Simulation summary

cubic Mn2CoSn (#216), at 15 GPa / LDA / density of states within about 0.2 eV of the Fermi level 0.988 states/eV per atom / mean Fermi velocity 1.122 10⁵ m/s / spin polarisation near the Fermi level 88.95 % / largest spin moment on one atom 2.468 μB
monoclinic PbSn2ZnSe4 (#10) / r2SCAN / density of states within about 0.2 eV of the Fermi level 0.068 states/eV per atom
trigonal Rh3NiGa2 (#164), -3% uniaxial strain along [1-100], other dimensions held / PBEsol / density of states within about 0.2 eV of the Fermi level 0.951 states/eV per atom / spin polarisation near the Fermi level -16.07 % / largest spin moment on one atom 0.350 μB / energy relative to the unstrained cell 15.12 meV/atom / uniaxial stress, positive in tension -12.54 GPa
orthorhombic Ti2NbSb (#40), -2.25% biaxial strain in the (001) plane, other dimensions held / OFR2 / density of states within about 0.2 eV of the Fermi level 1.276 states/eV per atom
hexagonal HfZnGa (#194) / HSE06 / density of states within about 0.2 eV of the Fermi level 0.267 states/eV per atom
tetragonal GdScPb (#139) / PBEsol / density of states within about 0.2 eV of the Fermi level 1.339 states/eV per atom / spin polarisation near the Fermi level -7.30 % / largest spin moment on one atom 6.949 μB
tetragonal Ta5Pd2 (#139) / SCAN / density of states within about 0.2 eV of the Fermi level 0.803 states/eV per atom
tetragonal KAu2PO4 (#121) / r2SCAN / density of states within about 0.2 eV of the Fermi level 0.062 states/eV per atom
trigonal SrCaAu2Ga2 (#164) / LDA (remark: doubtful: the k-mesh, or the interpolation on it, may be too coarse) / density of states within about 0.2 eV of the Fermi level 0.577 states/eV per atom
GaSb (P2/m) / WC / density of states within about 0.2 eV of the Fermi level 0.456 states/eV per atom / mean Fermi velocity 10.67 10⁵ m/s
Y2MnPt4As3 (P-4m2), on the lattice of Y2MnNi4As3 / HSE06 / density of states within about 0.2 eV of the Fermi level 0.352 states/eV per atom / spin polarisation near the Fermi level 7.67 % / largest spin moment on one atom 3.790 μB
rhombohedral ordered Sn0.25Ge0.75 (#160), at 1.5 GPa / rSCAN / density of states within about 0.2 eV of the Fermi level 0.031 states/eV per atom
La3Co2Zn2 (C2/m) / PBEsol / density of states within about 0.2 eV of the Fermi level 0.814 states/eV per atom
tetragonal MgPd5Ga2 (#139) / r2SCAN / density of states within about 0.2 eV of the Fermi level 0.326 states/eV per atom / shear modulus (Hill average) 50.33 GPa / Young's modulus (Hill average) 135.6 GPa / elastic constant C11 205.1 GPa / elastic constant C12 107.4 GPa / elastic constant C13 131.2 GPa
monoclinic CrRuFe2P4 (#6) / LDA / density of states within about 0.2 eV of the Fermi level 0.590 states/eV per atom / spin polarisation near the Fermi level -38.90 % / largest spin moment on one atom 0.762 μB
orthorhombic CoNiAl2 (#51) / r2SCAN / density of states within about 0.2 eV of the Fermi level 0.540 states/eV per atom